DFT results

According to r2SCAN+rVV10 with HSE06 band edges, SrTe(100) (Fm-3m) covered by GeAsSe(001) (Pnna) has a VBO (GeAsSe − SrTe) of -1.20 eV and a CBO (GeAsSe − SrTe) of -1.12 eV.

At the r2SCAN+rVV10 with HSE06 band edges level, CuAlS2(110) (I-42d) covered by ScAlO3(001) (Pnma) shows a VBO (ScAlO3 − CuAlS2) of -2.14 eV and a CBO (ScAlO3 − CuAlS2) of 1.26 eV.

At the r2SCAN+rVV10 with HSE06 band edges level, HfO2(001) (P4_2/nmc) covered by ZnAl2Se4(001) (I-4) shows a VBO (ZnAl2Se4 − HfO2) of 2.93 eV and a CBO (ZnAl2Se4 − HfO2) of -0.14 eV.

At the r2SCAN+rVV10 with dielectric-dependent hybrid r2SCAN band edges level, I-42d CuInS2(110) on Fd-3m Si(110) shows a VBO (CuInS2 − Si) of -0.46 eV. When the interface of Si with CuInS2 is measured, the valence band offset is 0.08 eV (in size, core-level XPS).

At the r2SCAN+rVV10 with HSE06 band edges level, AlP(110) (F-43m) covered by AgAuF4(110) (I4/mcm) shows a VBO (AgAuF4 − AlP) of -0.46 eV and a CBO (AgAuF4 − AlP) of -0.43 eV.

At the r2SCAN+rVV10 with HSE06 band edges level, Ba3As2O8(0001) (R-3m) covered by CaNb2O6(100) (Pbcn) shows a VBO (CaNb2O6 − Ba3As2O8) of 0.69 eV and a CBO (CaNb2O6 − Ba3As2O8) of -0.30 eV.

At the r2SCAN+rVV10 with HSE06 band edges level, I-42d CaGeN2(001) on Fd-3m MgAl2O4(100) shows a VBO (CaGeN2 − MgAl2O4) of 2.06 eV and a CBO (CaGeN2 − MgAl2O4) of -1.20 eV.

According to r2SCAN+rVV10 with HSE06 band edges, PrOBr(001) (P4/nmm) covered by NaF(100) (Fm-3m) (remark: 4f levels left out) has a VBO (NaF − PrOBr) of -0.75 eV and a CBO (NaF − PrOBr) of 2.71 eV.

According to r2SCAN+rVV10 with HSE06 band edges, RbErO2(0001) (R-3m) covered by BN(0001) (P6_3/mmc) (remark: 4f levels left out) has a VBO (BN − RbErO2) of -4.60 eV and a CBO (BN − RbErO2) of -4.17 eV.

At the r2SCAN+rVV10 with HSE06 band edges level, ZnS(110) (F-43m) covered by GeTe(11-20) (R3m) shows a VBO (GeTe − ZnS) of 1.72 eV and a CBO (GeTe − ZnS) of -0.98 eV.

At the r2SCAN+rVV10 with HSE06 band edges level, Gd2Ti2O7(110) (Fd-3m) covered by AlInAs2(100) (P-4m2) [zincblende (110)] (remark: 4f levels left out) shows a VBO (AlInAs2 − Gd2Ti2O7) of 2.35 eV and a CBO (AlInAs2 − Gd2Ti2O7) of -0.75 eV.

At the r2SCAN+rVV10 with HSE06 band edges level, AlInN2(010) (Pmc2_1) [wurtzite (10-10)] covered by InTaO4(010) (P2/c) shows a VBO (InTaO4 − AlInN2) of -1.91 eV and a CBO (InTaO4 − AlInN2) of 0.94 eV.

At the r2SCAN+rVV10 with HSE06 band edges level, CdZnTe2(112) (P-4m2) [zincblende (110)] covered by NiBr2(0001) (R-3m) shows a VBO (NiBr2 − CdZnTe2) of -1.78 eV and a CBO (NiBr2 − CdZnTe2) of -0.03 eV.

According to r2SCAN+rVV10, F-43m AlP(110) on P-4m2 AlGaAs2(100) [zincblende (110)], fit 3 (remark: this method missed its lab check) has a VBO (AlP − AlGaAs2) of -0.83 eV and a CBO (AlP − AlGaAs2) of -0.33 eV.

According to r2SCAN+rVV10 with HSE06 band edges, Pnma NaMgF3(001) on Ia-3 Ho2O3(110) (remark: 4f levels left out) has a VBO (NaMgF3 − Ho2O3) of -3.37 eV and a CBO (NaMgF3 − Ho2O3) of 0.70 eV.

According to r2SCAN+rVV10 with HSE06 band edges, CdTe(111)B (F-43m) covered by SrMg2As2(0001) (P-3m1) has a VBO (SrMg2As2 − CdTe) of 0.83 eV and a CBO (SrMg2As2 − CdTe) of 1.40 eV.

At the r2SCAN+rVV10 with dielectric-dependent hybrid r2SCAN band edges level, I-42d CuAlS2(101) on I-42d CuGaS2(101), fit 2 (remark: not checked against measurements) shows a VBO (CuAlS2 − CuGaS2) of -0.40 eV and a CBO (CuAlS2 − CuGaS2) of 0.75 eV.

At the r2SCAN+rVV10 with HSE06 band edges level, LaYO3(001) (Pnma) covered by InAs(110) (F-43m) shows a VBO (InAs − LaYO3) of 2.13 eV and a CBO (InAs − LaYO3) of -3.94 eV.

According to r2SCAN+rVV10 with HSE06 band edges, MoS2(0001) (R3m) covered by InSe(0001) (P6_3/mmc) has a VBO (InSe − MoS2) of 0.02 eV and a CBO (InSe − MoS2) of -0.27 eV.

At the r2SCAN+rVV10 with HSE06 band edges level, Ge(110) (Fd-3m) covered by CdSiAs2(110) (I-42d) (remark: not checked against measurements) shows a VBO (CdSiAs2 − Ge) of -0.80 eV and a CBO (CdSiAs2 − Ge) of -0.02 eV.

At the r2SCAN+rVV10 with HSE06 band edges level, ZrMo2O8(001) (C2/c) covered by BaTiO3(11-20) (R3m) shows a VBO (BaTiO3 − ZrMo2O8) of 1.33 eV and a CBO (BaTiO3 − ZrMo2O8) of 0.67 eV.

At the r2SCAN+rVV10 with HSE06 band edges level, Cu3TaSe4(100) (P-43m) covered by SiSe2(110) (Ibam) shows a VBO (SiSe2 − Cu3TaSe4) of -1.33 eV and a CBO (SiSe2 − Cu3TaSe4) of -1.07 eV.

According to r2SCAN+rVV10 with HSE06 band edges, Sr3P4(010) (Fdd2) covered by SrTiO3(110) (Pm-3m) has a VBO (SrTiO3 − Sr3P4) of -2.77 eV and a CBO (SrTiO3 − Sr3P4) of -0.93 eV.

At the r2SCAN+rVV10 with HSE06 band edges level, RbLuS2(0001) (R-3m) covered by Bi2Se3(0001) (R-3m) shows a VBO (Bi2Se3 − RbLuS2) of -1.10 eV.